Within PET-OMAD-S (machine-learned potential), RhMo (#187) is found to have a shear modulus (Hill average) of 79.10 GPa, a Young's modulus (Hill average) of 212.5 GPa, an elastic constant C11 of 303.6 GPa, an elastic constant C12 of 188.7 GPa, an elastic constant C13 of 165.0 GPa and an elastic constant C33 of 392.2 GPa.

Within DFT (PBEsol), Pd4GeSi (P4/mmm) is found to have a shear modulus (Hill average) of 54.76 GPa, a Young's modulus (Hill average) of 148.3 GPa, an elastic constant C11 of 228.1 GPa, an elastic constant C12 of 166.8 GPa, an elastic constant C13 of 131.2 GPa and an elastic constant C33 of 219.6 GPa.